DFT results

Calculations on In4AlP2Sb3 [Imm2] with r2SCAN meta-GGA yield a hole effective mass mh* harmonically averaged over directions of 0.086 m₀, a polycrystalline shear modulus in the Voigt-Reuss-Hill approximation of 27.86 GPa, an aggregate Young's modulus Y (VRH) of 71.46 GPa, a ν_VRH of 0.282 and an empirical Vickers hardness estimate of 4.207 GPa.
With r2SCAN+rVV10, we obtain for ordered Ga0.5Al0.5Se [P-6m2] a hole effective mass mh* harmonically averaged over directions of 0.390 m₀ and a median energy of optical excitations of 5.390 eV.
With r2SCAN meta-GGA, we obtain for ordered Hg0.6Zn0.4Te [Cm] (remark: doubtful: the gap is so narrow that the bands may be inverted) a hole effective mass mh* harmonically averaged over directions of 0.064 m₀.
With PBEsol+D3(BJ), we obtain for C4O6 [P21/c] (remark: doubtful) a hole effective mass mh* harmonically averaged over directions of 5.396 m₀.
Calculations on Na2Li2MgZnTe4 [Cm] with BLYP yield a hole effective mass mh* harmonically averaged over directions of 0.549 m₀.
With mTASK, we obtain for Sr2ZrHfO6 [Fm-3m] (remark: doubtful) a hole effective mass mh* harmonically averaged over directions of 1.307 m₀.
With DFT-LDA, we obtain for monoclinic ScOF [P21/c] (+2% biaxial strain in the (001) plane) (remark: doubtful) a hole effective mass mh* harmonically averaged over directions of 1.552 m₀.
With DFT (PBEsol), we obtain for Tl3SeO3F3 [R3m] (remark: doubtful) a hole effective mass mh* harmonically averaged over directions of 1.374 m₀.
Calculations on tetragonal scheelite BiVO4 (ε_[001] = -3%, uniaxial) with DFT (PBEsol) yield a hole effective mass mh* harmonically averaged over directions of 1.068 m₀, an elastic strain energy of 4.537 meV/atom and a uniaxial stress (+ tensile, − compressive) of -3.873 GPa.
With r2SCAN+SOC, we obtain for SiI3F [Pnma] (under 4.5 GPa) a hole effective mass mh* harmonically averaged over directions of 0.697 m₀.
Calculations on InGaAlN3 [I4mm] with SCAN yield a hole effective mass mh* harmonically averaged over directions of 0.695 m₀.
With r2SCAN meta-GGA, we obtain for BaAl2O4 [P6_322] (+1.2% isotropic strain within the (0001) plane) (remark: doubtful) a hole effective mass mh* harmonically averaged over directions of 2.857 m₀.